Computed values

Within r²SCAN, O_i migration in trigonal V2N in P-31m (highest-energy transition state of (001) in-plane migration, O neighboring 4 V) is found to have a lower vibrational energy ħω of O perpendicular to the migration path (host atoms fixed) of 39 meV and a ħω of O (stiffer of two modes perpendicular to the path, fixed host) of 94 meV.